Simulation summary

At the HSE06 on r2SCAN geometries level, an In atom (bonded to 5 O; to 6 O without the defect; 2.24 Å from the defect) at an O vacancy (charge +2; the missing O was bonded to 4 In; nearest metals In at 2.2 Å, In at 2.4 Å, In at 2.5 Å, In at 2.5 Å and In at 3.0 Å) in amorphous In-Ga-Zn oxide (In:Ga:Zn = 3:2:1) (remark: such values missed their lab check, which had only other elements; a learned potential made the glass) shows a ¹¹⁵In nuclear quadrupole coupling constant (C_Q) of 272 MHz.

According to LAK on r2SCAN geometries, a Zn atom (bonded to 4 O; 3.64 Å from the defect) at an O vacancy holding one H (charge +1; as H on metal; the missing O was bonded to 1 In, 1 Ga and 1 Zn; nearest metals Ga at 2.1 Å, Zn at 2.1 Å, In at 2.7 Å, Ga at 2.7 Å and Zn at 3.1 Å) in amorphous 1:4:1 indium-gallium-zinc oxide (remark: such values missed their lab check; a learned potential made the glass) has a ⁶⁷Zn quadrupole coupling constant (C_Q) of 22.2 MHz.

According to rev-vdW-DF2, AlH2(CH3) on the Al/Cu-terminated (101) facet of the θ phase of CuAl2 has a nearest-neighbour Al_ads–Cu_surf distance of 2.44 Å, a shortest bond from adsorbate Al to surface Al of 2.76 Å, a nearest-neighbour H_ads–Al_surf distance of 1.76 Å, an internal Al-C bond length of the adsorbate of 1.96 Å, an internal C-H bond length of the adsorbate of 1.10 Å and a length of the longest Al-H bond within the adsorbed species of 1.75 Å.

At the TASK level, a C dangling bond (backed by three Si, a C adatom over a second-layer C) with added SH near the interface of SiO2 on the polar faces of 4H-SiC (d = 0.4 Å into a-SiO2 from interface 1, 4H-SiC(0001) Si face / a-SiO2) (remark: one site in one model; a lower structure may be missing; the passivant also bonds to other atoms; the defect moves or rebonds away from this site; the same calculation in HSE06 missed its lab check) shows an E(+2/+1) − E_V in terms of the 4H-SiC valence band edge of 0.36 eV.

According to DD-r2SCAN, a technetium-on-aluminum substitution (Tc(Al)) in AlN (aluminum nitride) (total spin moment of 5 μB in the -1 charge state and 4 μB in the -2 charge state) (remark: such values missed their lab check) has an E_em for electron capture at q = -1 (vertical, if radiative) of 0.11 eV, a vertical photoionization energy for electron emission from charge state -2 of 1.74 eV, an E_em^vert (h⁺ capture, initial q = -2) of 4.91 eV and an E_opt (vertical), hole photoionization to the valence band from charge -1 of 6.53 eV.

At the RPBE on r2SCAN geometries level, Ga on Al's site in PtAl2 (Fm-3m) (remark: not checked against measurements) shows a Ga impurity formation energy, referenced to bulk Ga and bulk Al of 0.44 eV.

According to r2SCAN+rVV10, the band of the skeletal bend at C bonded to O and W (mixed with the skeletal bend at W bonded to five C and four Mo; skeletal bend at C bonded to three Mo, O and W; 3 modes per cell) at the reacting site after the step W(CO)6 → W(CO)5* + CO* on pristine Mo(110) (cell area 1.1 nm²) (remark: such values missed their lab check in r2SCAN+rVV10; the product may have lower forms) has an intensity-weighted harmonic frequency ΣI_iω_i/ΣI_i of 510 1/cm.

According to rev-vdW-DF2, AlCl2F adspecies on the Al termination of NiAl(100) (remark: this method missed its lab check on binding energies) has a harmonic-oscillator adsorption free energy at 10 Pa, 200 °C of -1.44 eV, a harmonic-oscillator adsorption free energy at 10 Pa, 300 °C of -1.18 eV and a harmonic-oscillator adsorption free energy at 10 Pa, 400 °C of -0.92 eV.

At the HSE06-D3//r2SCAN+rVV10 level, hexafluorobutadiene adsorbed on GaN(0001), with NH2 on three in four of the top Ga atoms and NH3 on the rest (coverage 0.95 per nm², reacted: split into C4H2NF5 (with NH2 from the surface, unbound) and F (on Ga), 1 C-F bond opened) (remark: not checked against measurements; the slab has an unscreened polarization field; other products may be lower) shows a reactive chemisorption energy, gas-phase reference (negative = exothermic) of -2.19 eV.

According to r2SCAN+rVV10, polar orthorhombic (Pca21) Hf0.5Zr0.5O2 with Be on 3.12% of the cation sites and compensating vacancies on 1.56% of the O sites ((111) film at +2% biaxial strain, one quasi-random Zr16Hf15BeO63 cell, uniform polarization reversal through the tetragonal structure) has an average relative displacement of anions and cations on polarization reversal of 0.437 Å and an effective charge of an anion over its travel of -1.96 e.

According to r²SCAN, AlSb (space group F-43m) doped with Se to 1.1×10²¹ cm⁻³ (6.25% substitution of Sb) (regular array of uncharged dopant atoms, r2SCAN+rVV10-optimized cell of the undoped host, spin-orbit effects omitted) (remark: not checked against measurements) has an E_F − E_C (rigid-band approximation, undoped host at the same electron concentration) of 0.271 eV and a D(E_F) for rigid bands of the pure host at matched electron density of 7.4e+21 per eV per cm³.

According to HSE06-D3(BJ)//r2SCAN+rVV10 with a CCSD(T) cluster correction, the etch step (*Si)2(*SiH)Si• + Br2(g) → (*Si)2(*SiH)SiBr + Br(g) (the dangling bond taking Br from Br2) on H/Si(100)-(2×1) with H-Si-Si-H dimers (1.18 nm² surface cell) (remark: not checked against measurements; without the halogen atom's spin-orbit coupling) has a ΔE (separated reactants → separated products) of -1.65 eV.

According to PBE0-D4//rev-vdW-DF2, gaseous AlC6H16N in the saturated vapor over solid Al2(NiPr2)2H4 (molecular crystal, space group C2/c, 2 formula units per primitive cell) (remark: the same calculation in rev-vdW-DF2 missed its lab check on differences between like compounds; melting and decomposition are ignored; this method overstates metal-organics' vapor pressures, on average over tenfold) has a molar fraction at a saturation vapour pressure of 1 Torr of 5.1e-07.

According to LAK on r2SCAN geometries, an O atom (bonded to 2 Ga and 1 Zn; 3.61 Å from the defect) at an O vacancy holding two H (charge +2; as one H on metal and a hydroxyl; the missing O was bonded to 2 In and 2 Ga; nearest metals Ga at 1.9 Å, Ga at 2.4 Å, In at 2.5 Å, In at 3.0 Å and In at 3.4 Å) in amorphous 2:3:1 indium-gallium-zinc oxide (remark: such values missed their lab check; a learned potential made the glass) has a ¹⁷O quadrupole coupling constant (C_Q) of 4.22 MHz.

According to B2GP-PLYP-D3(BJ)//ωB97X-D3(BJ), the gas-phase dissociative ionization e⁻ + LaH(OEt)2 → La(OEt)2 + H⁺ + 2 e⁻ (remark: not checked against measurements) has a thermochemical threshold at 0 K of 16.22 eV.

According to r2SCAN on r2SCAN+rVV10 geometries, a Cl atom (bonded to 3 Ta of the surface) of the adsorbed product of the step BCl3 → BCl2* + Cl* on bare Ta(110) (coverage 0.81 per nm²) (remark: the product may have lower forms) has a Cl Bader charge (ground state) of -0.71 e, a q_Bader(Cl) with the core hole (hole charge included) of -0.16 e and a Bader electrons gained by the adsorbate upon core-hole creation (overestimates the charge transfer) of 0.49.

At the CCSD(T)//ωB97X-D3(BJ) level, the gas-phase ligand exchange AlH(CH3)2 + SiF4 → AlH(CH3)F + SiF3CH3 (remark: not checked against measurements) shows a ΔH_rxn at 298 K of -64.5 kJ mol⁻¹.

According to r²SCAN, cleavage on the (111) plane of BAs (F-43m) (cut between atomic planes 2.07 Å apart, with B outermost on one side and As on the other) has a tensile stress across the cleavage plane when rigidly opened by 1.05 Å of 25.8 GPa, a tensile stress across the cleavage plane when rigidly opened by 1.4 Å of 16.8 GPa, a tensile stress across the cleavage plane when rigidly opened by 1.9 Å of 7.29 GPa, a tensile stress across the cleavage plane when rigidly opened by 2.6 Å of 1.54 GPa and a tensile stress across the cleavage plane when rigidly opened by 3.6 Å of 0.18 GPa.

At the r²SCAN level, HfO2 + 12.5 at.% Sc (cation basis), orthorhombic Pbca, antipolar, with 3.12% of O sites empty to balance the dopant charge (epitaxial constraint: polar phase (111), biaxial strain 0%, orientation of lowest energy for this phase, 1 SQS, Hf28Sc4O62) (remark: not checked against measurements) shows a minimum pseudocubic lattice parameter of 5.038 Å, a middle pseudocubic lattice parameter of 5.067 Å and a pseudocubic long-axis length of 5.217 Å.

According to rev-vdW-DF2, solid Cr(C11H14)(CO)3 (C11H14 has SMILES CC1Cc2ccccc2C1C) (molecular lattice, space group P212121, primitive-cell Z = 4) (remark: this method missed its lab check on differences between like compounds; this functional's sublimation energies depend on the pseudopotentials) has a vibrationless sublimation energy Δ_subE at 0 K of 112.5 kJ mol⁻¹, a latent heat of sublimation at 298 K of 106.7 kJ mol⁻¹, a negative of the intermolecular lattice energy of 117.6 kJ mol⁻¹ and a ΔE_intra (crystal conformation → relaxed gas-phase conformation) of -5.1 kJ mol⁻¹.

At the DD-PBE0 on HSE06 geometries level, a barium-on-hafnium substitution (Ba(Hf)) in monoclinic hafnium oxide (P2_1/c, #14) (charge -1, spin 1/2, about C1 symmetry, nucleus: O with 3 Hf at 2.05 to 2.12 Å, 2.66 Å from the atom with the most spin) (remark: this charge is never the stable one) shows an isotropic part of the ¹⁷O hyperfine tensor of -6.11 MHz, a ¹⁷O anisotropic hfi parameter (A∥ − a)/2 of -4.24 MHz, a ¹⁷O quadrupolar coupling constant C_Q of -0.70 MHz and an integrated spin magnetization in the atom's Voronoi volume of 0.024 electrons.

According to B3LYP-D4/C-PCM, the second intermediate in the aqueous cleavage of the Ge-O bond of Ge(OH)3-OSiH3 (a cluster model of SiGe's oxide) by acid hydrolysis with H3O⁺ (2 further explicit waters, etchant at 1 mol/L, associative path; at this point: adduct) has a germanium–oxygen separation along the bond to the leaving group of 1.951 Å.

According to PBE0-D3(BJ) on r2SCAN+rVV10 geometries, the reaction Si-O + HF → Si-F + H-O of one molecule with one Si-O bond in a-CaMgSi2O6 (at one 1.62 Å bond between the attacked Si (bonded to 4 O) and the leaving O (bonded to 1 Si and 2 Mg, at 110° and 120° to the bond), selected for its low transition state) (remark: barely checked against measurements; a learned potential made the glass; other bonds change too; probably about 0.2 eV too low, to judge by coupled cluster on molecules; the search is unsure in glasses with a metal; the highest of 2 saddles; the attacked bond doesn't fully break) has a transition-state energy relative to the gas-phase molecule and pristine glass of -0.33 eV.

According to HSE06 (relaxed in HSE06), a-In-Sn-O (In:Sn = 1:1) containing an H_i defect (avg. over sites) (remark: a learned potential made the glass; not checked against measurements; in r2SCAN it would probably ionise first at some sites; a larger cell would probably lower r2SCAN's barrier at some sites) has a lowest elementary-step migration energy of metal-bound H to another metal, charge -1 of 0.82 eV.